Calculated properties

amorphous InGaZnO4 with 6.9 OH per nm², band of the O-H stretch of hydrogen-bonded OH bonded to two Zn (one mode per cell) at the reacting site before the step O-H* + O-AlMe2* → (O)2AlMe* + CH4 (earlier: AlMe3 monomer binds at O-H and loses Me as CH4), 1.2 nm² cell by DFT (PBEsol) (remark: such values missed their lab check in r2SCAN+rVV10; one small patch, and a learned potential made the glass) → harmonic vibrational frequency 3307 cm^-1
SiO2 (amorphous, surface OH: 4.1 nm⁻²), band of the bend of OH bonded to Si (the highest in wavenumber of 3 such; one mode per cell) at the reacting site before the step O-H* + Hf(NEtMe)4 → O-Hf(NEtMe)3* + HNEtMe, in-plane cell area of 1.5 nm² by DFT (PBEsol) (remark: such values missed their lab check in r2SCAN+rVV10; one small patch, and a learned potential made the glass) → harmonic vibrational frequency 1176 cm^-1
p(2×2)-O on Ir(111) at a quarter monolayer in fcc hollows, band of the antisymmetric deformation of CH3 bonded to Pt (6 modes per cell) at the reacting site after the step Pt(MeCp)Me3 → C9H15Pt* + H* (Pt(MeCp)Me3 dissociates at a C-H bond of the ring's methyl), in-plane cell area of 1.0 nm² by rev-vdW-DF2 (remark: such values missed their lab check in r2SCAN+rVV10; the product may have lower forms) → intensity-weighted average harmonic wavenumber 1412 cm^-1
clean Mo(110), band of the umbrella of CH3 bonded to Ga (one mode per cell) at the reacting site after the step GaMe3 → GaMe2* + Me*, in-plane cell area of 1.1 nm² by rev-vdW-DF2 (remark: such values missed their lab check in r2SCAN+rVV10; the product may have lower forms) → harmonic vibrational frequency 1152 cm^-1
diamond-cubic Ge (space group Fd-3m), Bi on Ge's site next to Si on Ge's site, at the measured lattice, charge +1, C3v symmetry, local vibrational mode: the highest of 2, 2-fold degenerate by DFT (PBEsol) → harmonic frequency calculated in the 64-atom host supercell with one k-point 390 cm^-1
wurtzite gallium nitride (space group P63mc, #186), arsenic substituting for nitrogen complexed with boron substituting for gallium, charge +2, C1 symmetry, local vibrational mode: the highest of 8 by PBEsol at r2SCAN's lattice → harmonic frequency 925 cm^-1
OH/4H-SiC(0001) (1 ML, Si on-top sites), band of the O-H stretch of hydrogen-bonded OH bonded to Hf and Si (the lower in wavenumber of 2 such; one mode per cell) at the reacting site after the step O-H* + Hf(NMe2)4 → O-Hf(NMe2)3* + HNMe2, in-plane cell area of 1.0 nm² by rev-vdW-DF2 (remark: an idealized termination; the product may have lower forms) → harmonic vibrational frequency 3227 cm^-1
B3 aluminum arsenide, arsenic vacancy defect complexed with hydrogen in an interstitial position, charge -1, Cs symmetry, local vibrational mode: the 5th highest of 5, mostly of atoms other than the defect's H, in a phonon gap by r2SCAN meta-GGA (remark: its lab check passed, but had no case like this) → harmonic frequency 228 cm^-1
A-lanthana, silicon substituting for lanthanum complexed with a lanthanum vacancy defect, charge -2, C1 but nearly Cs symmetry, local vibrational mode: the 3rd highest of 5 by HSE06 at r2SCAN's lattice (remark: its lab check passed, but had no case like this) → harmonic frequency 829 cm^-1
β-Si3N4(0001) surface terminated with 6.0 NH2 and 6.0 NH per nm², band of the antisymmetric Si-N stretch of N bonded to Hf and two Si (one mode per cell) at the reacting site after the step N-H* + N-Hf(NH2)3* → (N)2Hf(NH2)2* + NH3 (earlier: HfCl4 binds at N-H and loses Cl as HCl, then NH3 replaces the grafted group's Cl with NH2, releasing HCl (three times)), in-plane cell area of 1.5 nm² by r2SCAN+rVV10 (remark: such values missed their lab check in r2SCAN+rVV10; the product may have lower forms) → harmonic vibrational frequency 1128 cm^-1, ν̃_harm with H replaced by ²H 1128 cm^-1
clean Cu(111), band of the antisymmetric deformation of CH3 bonded to N (the higher in wavenumber of 2 such; 2 modes per cell) at the reacting site after the step SiMe3(NMe2) → SiMe3* + NMe2*, in-plane cell area of 0.9 nm² by rev-vdW-DF2 (remark: such values missed their lab check in r2SCAN+rVV10; the product may have lower forms) → intensity-weighted average harmonic wavenumber 1440 cm^-1
hydroxylated monoclinic HfO2(-111), with 2.3 terminal OH and 2.3 bridging OH per nm², band of the antisymmetric Mo-O stretch of O bonded to Hf and Mo (mixed with the bend of OH bonded to two Hf; the lower in wavenumber of 2 such; one mode per cell) at the reacting site after the step O-H* + O-MoO2Cl* → (O)2MoO2* + HCl (earlier: MoO2Cl2 binds at O-H and loses Cl as HCl), 1.3 nm² cell by r2SCAN+rVV10 (remark: such values missed their lab check in r2SCAN+rVV10; other bonds also changed, which the equation doesn't show; the product may have lower forms) → harmonic vibrational frequency 716 cm^-1